Simulation summary

Crystal & System & Functional & Result \\
\hline
gaseous TeOCl2⁺ & doublet, cation of: dichlorooxotellurium & ωB97X-D3(BJ) & Te-O distance 1.899 Å; Te-Cl distance (center to ligand) 2.235 Å; Cl-Te-Cl angle 99 degrees; Cl-Te-O angle 98 degrees \\
gaseous Te(OH)2⁻ & doublet, anion of: dihydroxotellurium & ωB97X-D3(BJ) & Te-O distance (center to ligand) 2.154 Å; O-Te-O angle 165 degrees \\